DFT results

An In atom (bonded to 6 O; to 5 O without the defect; 3.90 Å from the defect) at an O vacancy (charge 0; the missing O was bonded to 3 In; nearest metals In at 1.7 Å, In at 2.0 Å, In at 2.1 Å, In at 3.7 Å and In at 3.7 Å) in amorphous InGaO_x (In/Ga = 3/1) was studied in r2SCAN (remark: not checked against measurements; a learned potential made the glass; the structure isn't a minimum in HSE06; it may ionize in a larger cell; with the core hole its sign may differ), where its initial-state In 1s binding energy relative to the average for indium in the defect-free film equals -0.04 eV and its initial-state ΔBE(In 1s) vs. the same atom without the defect equals -0.09 eV.

the elementary step O$_2$* → 2O* on Rh(111) with an O precoverage of 11.9 × 10¹⁴ atoms/cm² (surface cell area 1.01 nm²) was studied in r2SCAN+rVV10//rev-vdW-DF2 (remark: the same calculation in rev-vdW-DF2 missed its lab check on clean surfaces' barriers; the slab's lower magnetic state isn't used), where its E$_{TS}$ − E$_{IS}$, with the adsorbed reactant as initial state equals 0.48 eV, its reverse barrier referenced to the products adsorbed separately equals 2.26 eV and its difference in gas-referenced transition-state energy between the covered and clean surfaces (covered − clean) equals 1.60 eV.

atomic O adsorbed on bare anatase TiO2(001) (coverage 0.78 per nm²) was studied in r2SCAN+rVV10 (remark: the real surface's reconstruction is left out; a bond of the surface opens), where its net charge of the adsorbed species by Bader partitioning equals -0.61 e, its ΔE$_{vac}$ on adsorption equals 0.21 eV and its absolute value of the Hirshfeld magnetic moment on the adsorbate equals 0.00 μB.

Within r2SCAN+rVV10, BuNH2 adsorbed on amorphous HfO2 with 6.7 OH per nm² (undissociated, 0.84 molecules/nm²) (remark: one small patch, and a learned potential made the glass) is found to have a closest bonding distance of adsorbate N to surface Hf of 2.44 Å, a maximum change in C–N bond length upon adsorption of 0.014 Å and a largest change in d(C–C) from the free to the adsorbed molecule of -0.010 Å.

A surface Al atom (bonded to 3 O, and to N of the adsorbate; 0.5 Å above the adsorbate-free surface's top heavy atom) beside reacted Ta(NMe2)5 (split into C8H24N4Ta (on Al and O) and C2H6N (on Al)) on bare alpha-Al$_2$O$_3$ (0001) (areal coverage of 0.73 per square nanometer) was studied in PBEsol ΔSCF on r2SCAN+rVV10 geometries (remark: its lab check passed, but had no case like this; other products may be lower), where its Al 2p3/2 core-level shift with respect to the substrate line equals -1.22 eV.

Within r2SCAN+rVV10//PBE0-D3(BJ), the gas-phase reaction SiH2Br2 → SiHBr + HBr (remark: not checked against measurements) is found to have an enthalpy of reaction at 298 K of 287.6 kJ/mol.

Within LAK ΔSCF on r2SCAN geometries, a Zn atom (neighbours O at 1.93, 1.96, 2.00 and 2.02 Å; nearest metal Zn at 2.92 Å; 3.73 Å from the defect) at interstitial H (charge +1; as a hydroxyl; nearest metals Zn at 2.2 Å, Zn at 2.4 Å, Zn at 2.5 Å, Ga at 2.5 Å and In at 2.7 Å) in amorphous In-Ga-Zn-O (In:Ga:Zn = 1:1:2) (remark: not checked against measurements; a learned potential made the glass; without the cell's charged background, about 0.2 eV higher per unit of positive charge) is found to have a Zn 2p core-level binding energy shift relative to the Zn average in the defect-free film of 0.58 eV.

the gas-phase dissociative ionization e⁻ + SnH(NMe2)2 → Sn(NMe2)2 + H⁺ + 2 e⁻ was studied in ωB97M-V//ωB97X-D3(BJ) (remark: not checked against measurements), where its thermochemical threshold at 0 K equals 14.62 eV.

Within PBEsol, antisite disorder in Ni2Si (Pnma) (long-range order parameter 0.74, where 1 is ordered and 0 random) (remark: a cell changed shape, which a film might not allow) is found to have a theoretical density of 7.53 g/cm^3 and a volume change relative to the perfect crystal with the same number of lattice sites (uncertainty at least 0.5 percentage points) of 1.1 %.

Within LAK ΔSCF on r2SCAN geometries, the nearest metal to an H on metal at an O vacancy holding one H (charge +1) in amorphous In-Ga-Zn-O (In:Ga:Zn = 3:1:1) (remark: not checked against measurements; a learned potential made the glass) is found to have a Ga 2p binding energy shift scatter (1σ, 4 sites where the selected atom is Ga) of 0.25 eV.

Within optB88-vdW//rev-vdW-DF2, the reaction CH3CH(CH3)NCHCH3* → CH3CH(CH3)NCCH3* + H* on Ni/Si-terminated NiSi(111) (remark: not checked against measurements) is found to have a reaction energy with each species adsorbed separately of -0.13 eV.

Within r2SCAN, the Al atom at the Mo/Ta coincidence interface with Mo(110) ∥ bcc Ta(110) (Γ = 1/0.63 atoms/nm², 9:8 interface supercell, twisted by 19.5°, Ta lattice strained 1.1% and 1.1%) (remark: not checked against measurements; an idealized interface, with no sites tried inside the Ta; an atom of the conductor has entered the other material) is found to have an E$_{seg}$ at the most favorable segregation site, relative to a substitutional site in bulk Mo (negative if bound) of 0.04 eV.

Within rev-vdW-DF2, an adlayer of NO on Co/Si-terminated CoSi2(110) (1.21 nm² cell) is found to have an eΦ at an adsorbate coverage of 0.8 per nm² of 5.07 eV, a Δq$_{Bader}$ per adsorbate (mean, negative for electron gain) at 0.8 nm⁻² of -0.27 e, an eΦ at an adsorbate coverage of 3.3 per nm² of 5.02 eV, a Δq$_{Bader}$ per adsorbate (mean, negative for electron gain) at 3.3 nm⁻² of -0.28 e, an eΦ at an adsorbate coverage of 4.9 per nm² of 5.07 eV and a Δq$_{Bader}$ per adsorbate (mean, negative for electron gain) at 4.9 nm⁻² of -0.52 e.

Within LAK on r2SCAN geometries, an In atom (neighbours O at 2.10, 2.14, 2.17, 2.21, 2.29 and 2.51 Å; nearest metal Zn at 2.90 Å; 2.34 Å from the defect) at interstitial H (charge +1; as a hydroxyl; nearest metals Zn at 2.3 Å, In at 2.3 Å, Zn at 2.4 Å, Ga at 2.7 Å and Zn at 3.0 Å) in amorphous In-Ga-Zn-O (In:Ga:Zn = 2:1:3) (remark: such values missed their lab check, which had only other elements; a learned potential made the glass) is found to have a C_Q(¹¹⁵In) of -259 MHz and a η$_Q$ of 0.19.

Within r2SCAN+rVV10//rev-vdW-DF2, the decomposition of surface-bound AlHBr to surface-bound AlBr and hydrogen adatom on W(110) (remark: the same calculation in rev-vdW-DF2 missed its lab check) is found to have an E$_{TS}$ − E$_{IS}$, with the adsorbed reactant as initial state of 0.33 eV.

The reaction [C11H19O2]* + Ru(tmm)(CO)3 → [C11H19O2]Ru(tmm)(CO)2* + CO (Ru(tmm)(CO)3 = tricarbonyl(trimethylenemethane)ruthenium) at a full inhibitor layer of 2,2,6,6-tetramethyl-3,5-heptanedione (enol) (bound by Hthd + OH* → C11H19O2* + H2O; 1.4 per nm²) on amorphous SiO2 with 4.1 OH per nm² (1.45 nm² cell, gas at 10 Pa) was studied in transition-state theory on ωB97M-V//r2SCAN+rVV10 (remark: not checked against measurements; an unconfirmed saddle; one patch of a glass that a learned potential made; the reference layer relaxed to a lower form; the slab has a lower form; with estimated vibrations), where its log10 of the surface reaction rate constant relative to the adsorbed state, k in s⁻¹, T = 250 °C equals -10.5.

tetragonal (P42/nmc) HfO2 with Cr on 18.8% of the cation sites and compensating vacancies on 4.69% of the O sites (stress-free, one quasi-random Hf26Cr6O61 cell) was studied in PBEsol (remark: the same calculation in r2SCAN+rVV10 missed its lab check; the tetragonal cell is distorted, and is tetragonal only on average), where its mean strain-clamped static permittivity, electronic plus ionic equals 29.3, its smallest principal component of the clamped static dielectric tensor equals 19.5, its second-largest principal static permittivity at constant strain equals 27.8 and its maximum principal value of the clamped static dielectric tensor (constant strain) equals 40.5.

Within r2SCAN ΔSCF on r2SCAN+rVV10 geometries, a Br atom (bonded to Zr of the surface) of reacted HBr (split into Br (on Zr) and H (on O)) on ZrO$_2$($\bar{1}$11) (monoclinic, clean surface) (areal coverage of 0.75 per square nanometer) (remark: not checked against measurements; other products may be lower) is found to have a Br 3d5/2 core-level shift with respect to H-bound Br in gaseous HBr of -3.81 eV, a Br 3d5/2 CLS in the initial-state approximation, relative to Br bonded to H in isolated HBr molecules of -1.32 eV and a final-state effect on the Br 3d5/2 core-electron binding energy shift from Br bonded to H in gaseous HBr of -2.49 eV.

One C atom captured by the Al monovacancy in AlCo (Pm$\bar{3}$m, cubic) was studied in r2SCAN+rVV10 on rescaled r2SCAN geometries (remark: not checked against measurements; run without spin, though r2SCAN would give the crystal moments), where its log₁₀ c$_v$ for 50% C trapping at 100 °C (c$_v$ in vacancies per host atom) equals -33.2, its log₁₀ c$_v$ for 50% C trapping at 400 °C (c$_v$ in vacancies per host atom) equals -18.8 and its log₁₀ c$_v$ for 50% C trapping at 800 °C (c$_v$ in vacancies per host atom) equals -12.1.

Within HSE06 at r2SCAN's lattice, Mg$_{\mathrm{Zn}}$ in zincite (ZnO) (charge 0, C3v symmetry, local vibrational mode: the 2nd highest of 2, in a phonon gap) (remark: its lab check passed, but had no case like this) is found to have a harmonic frequency of 312 cm⁻¹.

Within HSE06 on r2SCAN geometries, an In atom (neighbours O at 2.04, 2.11, 2.18, 2.28 and 2.39 Å; H at 1.95 Å; nearest metal Ga at 2.95 Å; 1.95 Å from the defect) at interstitial H (charge 0; as H on metal; nearest metals In at 1.9 Å, Ga at 2.3 Å, In at 2.5 Å, Ga at 2.9 Å and In at 3.1 Å) in amorphous InGaO_x (In/Ga = 1/1) (remark: a learned potential made the glass; the structure isn't a minimum in HSE06; this method's Ga and In couplings were 30 to 70% too small in two measured radicals; the isotropic part lacks core polarization; this form is never the stable one in HSE06) is found to have an a$_{iso}$(¹¹⁵In) of -412 MHz, a smallest-magnitude principal value of the ¹¹⁵In hyperfine tensor of -333 MHz, a ¹¹⁵In hyperfine interaction along the principal axis of second-strongest coupling of -449 MHz and a ¹¹⁵In HFCC (largest-magnitude principal component) of -455 MHz.

Lu-doped layered hexagonal Al$_{0.67}$Sc$_{0.33}$N (16.7% of cation sites, layers held flat) (unstressed, disorder represented by a single Al$_{24}$Sc$_{16}$Lu$_8$N$_{48}$ quasirandom cell) was studied in r2SCAN+rVV10 (remark: not checked against measurements), where its E − E$_{wz}$ equals 65.0 meV per formula unit.

Within r2SCAN+rVV10, monoclinic (P21/c) HfO2 with Sn on 6.25% of the cation sites (clamped to the polar phase's (111) plane at -2% biaxial strain, in its own lowest orientation, one quasi-random Hf30Sn2O64 cell) (remark: not checked against measurements; the monoclinic phase is strongly distorted) is found to have a shortest axis of the pseudocubic unit cell of 5.013 Å, a b$_{pc}$ (a$_{pc}$ ≤ b$_{pc}$ ≤ c$_{pc}$) of 5.140 Å and a length of the longest pseudocubic cell edge of 5.345 Å.

the ionizing collision of an electron with a free Ga(GeH$_3$)Cl$_2$ molecule producing Ga(GeH$_3$)Cl + Cl⁺ + 2e was studied in PBE0-D3(BJ)//ωB97X-D3(BJ) (remark: not checked against measurements), where its thermochemical threshold at 0 K equals 17.16 eV.